DFT results

Calculations on ZnSiN<sub>2</sub> (space group R-3m) with DFT-PBEsol yield a single-crystal elastic constant C13 of 102.8 GPa, a single-crystal elastic constant C33 of 500.0 GPa, a single-crystal elastic constant C44 of 65.81 GPa, a ν (Hill average) of 0.284, a polycrystalline longitudinal sound velocity of 8.443 km s⁻¹ and a polycrystalline transverse sound velocity of 4.639 km s⁻¹.

Calculations on HgZrF<sub>6</sub> (space group R-3) with DFT (r2SCAN) (remark: doubtful: it relaxed to a cell whose proportions differ from the given one's by over 8%) yield a single-crystal elastic constant C13 of 12.67 GPa, a single-crystal elastic constant C33 of 36.03 GPa, a single-crystal elastic constant C44 of 19.73 GPa, a ν (Hill average) of 0.151, a polycrystalline longitudinal sound velocity of 2.074 km s⁻¹ and a polycrystalline transverse sound velocity of 1.330 km s⁻¹.

Calculations on CaCdNH (space group P6<sub>3</sub>mc) with DFT-PBEsol yield a single-crystal elastic constant C13 of 36.97 GPa, a single-crystal elastic constant C33 of 83.51 GPa, a single-crystal elastic constant C44 of 34.98 GPa, a ν (Hill average) of 0.237, a polycrystalline longitudinal sound velocity of 5.050 km s⁻¹ and a polycrystalline transverse sound velocity of 2.965 km s⁻¹.

Calculations on Ca3Ga2O6 (space group I4/mmm) with DFT-PBEsol yield a single-crystal elastic constant C13 of 67.19 GPa, a single-crystal elastic constant C33 of 235.3 GPa, a single-crystal elastic constant C44 of 55.25 GPa and a ν (Hill average) of 0.351.

With hybrid DFT (HSE06), we obtain for ScZrGa (space group I4mm) a single-crystal elastic constant C13 of 78.90 GPa, a single-crystal elastic constant C33 of 115.4 GPa, a single-crystal elastic constant C44 of 94.03 GPa, a ν (Hill average) of 0.282, a polycrystalline longitudinal sound velocity of 5.254 km s⁻¹ and a polycrystalline transverse sound velocity of 2.894 km s⁻¹.

With DFT-PBEsol, we obtain for Na2TaBiO6 (space group R3) a single-crystal elastic constant C13 of 92.15 GPa, a single-crystal elastic constant C33 of 186.8 GPa, a single-crystal elastic constant C44 of 64.73 GPa, a ν (Hill average) of 0.278, a polycrystalline longitudinal sound velocity of 5.558 km s⁻¹ and a polycrystalline transverse sound velocity of 3.080 km s⁻¹.

Calculations on MgIrZn<sub>2</sub> (space group I4/mmm) with DFT-PBEsol yield a single-crystal elastic constant C13 of 119.2 GPa, a single-crystal elastic constant C33 of 188.7 GPa, a single-crystal elastic constant C44 of 88.97 GPa, a direction-averaged ω<sub>p</sub> of 5.909 eV, a ħω_p,ab of 5.953 eV and an ω<sub>p</sub> ∥ c of 5.819 eV.

With DFT (r2SCAN), we obtain for MoP (space group P-6m2) a single-crystal elastic constant C13 of 152.3 GPa, a single-crystal elastic constant C33 of 514.1 GPa, a single-crystal elastic constant C44 of 174.2 GPa, a ν (Hill average) of 0.237, a polycrystalline longitudinal sound velocity of 7.628 km s⁻¹ and a polycrystalline transverse sound velocity of 4.479 km s⁻¹.

With DFT-PBEsol, we obtain for NiCuP<sub>2</sub> (space group P-3m1) a single-crystal elastic constant C13 of 82.05 GPa, a single-crystal elastic constant C33 of 274.1 GPa, a single-crystal elastic constant C44 of 37.69 GPa, a ν (Hill average) of 0.367, a polycrystalline longitudinal sound velocity of 5.960 km s⁻¹ and a polycrystalline transverse sound velocity of 2.728 km s⁻¹.

With PBEsol+U+D3(BJ)-ATM, we obtain for Li<sub>2</sub>ZnBr<sub>4</sub> (space group P-42m) a single-crystal elastic constant C13 of 18.07 GPa, a single-crystal elastic constant C33 of 26.14 GPa, a single-crystal elastic constant C44 of 11.38 GPa, a ν (Hill average) of 0.337, a polycrystalline longitudinal sound velocity of 2.713 km s⁻¹ and a polycrystalline transverse sound velocity of 1.346 km s⁻¹.

Calculations on TaCoRh<sub>2</sub> (space group P4/mmm) with DFT-PBEsol yield a single-crystal elastic constant C13 of 212.9 GPa, a single-crystal elastic constant C33 of 442.4 GPa, a single-crystal elastic constant C44 of 194.4 GPa, a ν (Hill average) of 0.263, a polycrystalline longitudinal sound velocity of 6.006 km s⁻¹ and a polycrystalline transverse sound velocity of 3.404 km s⁻¹.

With DFT-PBEsol, we obtain for VPdS2 (space group R-3m) a single-crystal elastic constant C13 of 79.95 GPa, a single-crystal elastic constant C33 of 489.0 GPa, a single-crystal elastic constant C44 of 33.74 GPa, a direction-averaged ω<sub>p</sub> of 3.386 eV, a ħω_p,ab of 3.963 eV and an ω<sub>p</sub> ∥ c of 1.727 eV.

Calculations on SnSiS4 (space group I-4) with DFT (r2SCAN) yield a single-crystal elastic constant C13 of 22.39 GPa, a single-crystal elastic constant C33 of 39.49 GPa, a single-crystal elastic constant C44 of 23.97 GPa, a ν (Hill average) of 0.236, a polycrystalline longitudinal sound velocity of 3.664 km s⁻¹ and a polycrystalline transverse sound velocity of 2.153 km s⁻¹.

With DFT-PBEsol, we obtain for NaRhSSe (space group R3m) a single-crystal elastic constant C13 of 37.61 GPa, a single-crystal elastic constant C33 of 81.80 GPa, a single-crystal elastic constant C44 of 11.87 GPa, a ν (Hill average) of 0.336, a polycrystalline longitudinal sound velocity of 4.282 km s⁻¹ and a polycrystalline transverse sound velocity of 2.128 km s⁻¹.

With DFT (LDA), we obtain for BeCu<sub>2</sub>GeS<sub>4</sub> (space group I-42m) a single-crystal elastic constant C13 of 81.23 GPa, a single-crystal elastic constant C33 of 142.7 GPa, a single-crystal elastic constant C44 of 60.25 GPa, a ν (Hill average) of 0.307, a polycrystalline longitudinal sound velocity of 6.089 km s⁻¹ and a polycrystalline transverse sound velocity of 3.215 km s⁻¹.

Calculations on Hf<sub>2</sub>MoAg (space group P4/mmm) with DFT-PBEsol yield a single-crystal elastic constant C13 of 111.8 GPa, a single-crystal elastic constant C33 of 159.8 GPa, a single-crystal elastic constant C44 of 56.76 GPa, a ν (Hill average) of 0.347, a polycrystalline longitudinal sound velocity of 4.043 km s⁻¹ and a polycrystalline transverse sound velocity of 1.959 km s⁻¹.